According to r2SCAN+D4, CuNb₃O₈ (copper niobium oxide) in P2₁/c, no. 14 has a computed energy band gap of 0.85 eV. Experimentally, it has a band gap of 1.3 eV (300 K).

At the G0W0@PBE level, K₄Ge(P₂S₆)₂ in C2/c, no. 15 (geometry: r2SCAN-rVV10) shows a computed energy band gap of 3.75 eV. Experimentally, K4Ge(P2S6)2 (monoclinic) has a band gap of 3.0 eV (single crystal).